Calculated properties

compound & system & functional & remark & result \\
\hline
amorphous SiO2 surface with an OH density of 4.1 nm⁻² & reaction O-H* + Si2Cl6 → O-Si(SiCl3)Cl2* + HCl (first ligand exchange; SiCl3 = trichlorosilyl), 1.45 nm² surface cell & transition-state theory on ωB97M-V//r2SCAN+rVV10 with a CCSD(T) cluster correction & r2SCAN+rVV10 missed its lab check on barriers; one patch of a glass that a learned potential made & log10 of the rate constant in s⁻¹ from the adsorbed state at 300 °C 3.3; log10 of the rate constant in s⁻¹ from the adsorbed state at 400 °C 4.5 \\
Si(001)-(2×1) with all other surface sites capped by H & reaction GeH2* → Ge* + H2(g) (elimination from an adsorbed fragment; the group's H leaves with one of its own H atoms) bridging neighbouring atoms of two dimers in one row (Si and Si), 2.36 nm² surface cell & transition-state theory on r2SCAN+rVV10 & not checked against measurements & log10(k/s⁻¹) at 400 °C 2.0; log10(k/s⁻¹) at 600 °C 4.7; log10(k/s⁻¹) at 800 °C 6.5; log10(k/s⁻¹) at 1000 °C 7.6 \\
H-terminated Si(001)-(2×1) & reaction SiCl2(g) + H* → SiHCl2* (insertion in a surface bond) at a surface Ge atom next to Si, 2.36 nm² surface cell & transition-state theory on ωB97M-V//r2SCAN+rVV10 & not checked against measurements & log10 of the rate constant in s⁻¹ from the adsorbed state at 800 °C 9.0; log10 of the rate constant in s⁻¹ from the adsorbed state at 1000 °C 9.6 \\
OH/H-terminated Ge(100)-(2×1), one of each per dimer, with all OH groups on the same side of the dimer row & reaction O-H* + WF6 → O-WF5* + HF (first ligand exchange), 1.28 nm² surface cell & transition-state theory on HSE06-D3(BJ)//r2SCAN+rVV10 & r2SCAN+rVV10 missed its lab check on barriers & log10 of the rate constant in s⁻¹ from the adsorbed state at 300 °C 6.9; log10 of the rate constant in s⁻¹ from the adsorbed state at 400 °C 7.8 \\
otherwise H-covered 4H-SiC(11-20) & reaction BH2* → BH* + H* (decomposition of an adsorbed fragment; the group's H moves to a surface C atom that is bonded to its site) at two bonded surface atoms (Si-BH2 and bare C), 1.07 nm² cell & transition-state theory on HSE06-D3(BJ)//r2SCAN+rVV10 & r2SCAN+rVV10 missed its lab check on barriers; other bonds change too; the surface rearranged as it relaxed & common logarithm of the rate constant in s⁻¹ for going from the path's initial state over the barrier at 1100 °C 6.3; common logarithm of the rate constant in s⁻¹ for going from the path's initial state over the barrier at 1350 °C 7.4; common logarithm of the rate constant in s⁻¹ for going from the path's initial state over the barrier at 1600 °C 8.2 \\